| Crystal | Space group | System | Method | Remark | Result |
|---|---|---|---|---|---|
| B19 NbPt | - | +2.4% shear, axes [010] and [001] | LAK | - | density of electronic states g(E) within roughly 0.2 eV on either side of the Fermi level 0.822 states/eV per atom; mean Fermi speed 4.207 10⁵ m/s |
| LaIrGa2 | Cmcm | - | LDA | - | density of electronic states g(E) within roughly 0.2 eV on either side of the Fermi level 0.656 states/eV per atom |
| Sr2HgGe | P4/mmm | ordered, space group P4/mmm, 67% unlike pairs | LDA | - | heat of formation -0.61 eV/atom |
| NaMnPO5 | P-1 | - | PBEsol+DMFT | - | largest long-lived d-shell local moment in the paramagnetic state 2.885 μ_B; maximum instantaneous local moment of a d shell 3.082 μ_B |
| CaCoSb2 | P4/nmm | 8 GPa | LDA | - | volume 19.3 Å^3/atom |
| ordered Ti0.25Zr0.75SSe | P3m1 | in the TiW3S4Se4 lattice | HSE06+D3(BJ) | - | density of electronic states g(E) within roughly 0.4 eV on either side of the Fermi level 0.246 states/eV per atom |
| Ti3Se4 | C2/m | 4 GPa | TM | doubtful | magnetic moment 0.04 μB per atom |
| BeAg2SiTe3S | P1 | - | PBEsol+D3 | doubtful | conduction-band effective mass 0.30 m0 |